1. Cs2NaGaF6 (space group Fm-3m): PBE0 calculated electronic band gap 9.1 eV
2. NbBe3 (space group R-3m): r2SCAN+rVV10 magnetic moment 0.0 Bohr magnetons per atom
3. InWO4 (space group P2/c): r2SCAN+U calculated density 8.39 g/cm^3
4. double perovskite Ca3TeO6: HSE06 calculated electronic band gap 5.5 eV
5. Zn3Ga10Ge3P16 (space group P-43n): r²SCAN calculated density 4.14 g/cm^3, formation energy ΔE_cp relative to the most competing phases 1 meV atom⁻¹, cohesive energy per atom 3.52 eV/atom
6. Bi2MoO6(111) slab (space group Aea2): r²SCAN surface energy σ 0.6 J/m2
7. Al4Ge3SiTe4 (space group R-3m): r2SCAN+rVV10 calculated density 4.28 g/cm^3, formation energy ΔE_cp relative to the most competing phases 1 meV atom⁻¹, cohesive energy per atom 3.82 eV/atom
8. Sr3Y8CrF32 (space group P1): r2SCAN0 (remark: the magnetic order is undecided) maximum local magnetic moment 3.20 μB, saturation magnetisation μ_0M_s 0.08 T
9. Sr2HfGeO6 (space group I41/amd): PBEsol calculated min. direct gap 2.66 eV
10. Pd3Ga7(111) slab (space group Im-3m), slab: large: r²SCAN O adsorption energy (r2SCAN) -0.13 eV, energy of adsorption of OOH (r²SCAN meta-GGA) 2.84 eV, r²SCAN adsorption energy difference ΔE_O − ΔE_OOH -2.98 eV
11. CsAgI2 (space group Pcca): r2SCAN+rVV10 hydrogenic donor ionization energy E_D 111.16 meV, effective donor Bohr radius a_D 8.0 Å, static dielectric constant for point-charge screening 9.8
12. MoFeP(111) slab (space group P4/nmm): RPBE ΔE_ads of undissociated N2 at the RPBE level -0.43 eV